First-principles data

[r2SCAN+rVV10] α-cristobalite SiO2(101) slab bearing 4.9 single silanols (≡Si-OH) per square nanometer of surface, band of the Si-I stretch of I bonded to Si (mixed with the skeletal bend at SiH2 bonded to I and O; one mode per cell) at the reacting site after the step O-H* + SiH2I2 → O-SiH2I* + HI, 1.6 nm² cell (remark: the product may have lower forms; less sure, as it couples to atoms that were held): share of the assigned vibration in the band = 68 %
[PBEsol on HSE06 geometries] C-type yttria, Hf–Hf defect pair (Hf_Y–Hf_Y), charge -1, spin 1/2, on the Y site with 6 O at a mean 2.28 Å and the Y site with 6 O at a mean 2.28 Å, about C1 symmetry, nucleus: Y with 6 O at 2.25 to 2.36 Å, 3.77 Å from the atom with the most spin (remark: hardly checked against measurements for such a metal; the orbital term is left out, and may be large; the isotropic part lacks core polarization): isotropic hyperfine constant a of yttrium-89 = -27.6 MHz, anisotropic ⁸⁹Y hyperfine parameter b (A∥ = a + 2b) = -3.26 MHz
[LAK on r2SCAN geometries] amorphous In-Ga-Zn-O (In:Ga:Zn = 3:2:1), Zn atom (neighbours O at 1.86, 1.89 and 1.97 Å; nearest metal In at 3.06 Å; 2.17 Å from the defect) at an O vacancy with one H 3.4 Å away (charge 0; as H on metal; the missing O was bonded to 2 In and 2 Ga; the metals nearest to the vacant site are Ga at 1.9 Å, In at 2.0 Å, Zn at 2.2 Å, Ga at 2.9 Å and Zn at 3.7 Å) (remark: a learned potential made the glass; this form is never the stable one in HSE06): l = 0 component of the spin population in the atom's PAW augmentation sphere = 0.005 electrons, α minus β p-electron population in the atom's PAW sphere = 0.009 electrons, d spin density integrated over the atom's PAW sphere = 0.007 electrons
[r2SCAN] ruthenium aluminide (space group Pm-3m), H_i-O_i defect pair, CsCl type structure, 108-site supercell, 2.65 Å apart, sharing 1 host neighbour, H beside 2 Ru and 2 Al, O beside 2 Al and 2 Ru (remark: not checked against measurements): binding energy (positive for attraction) = -0.030 eV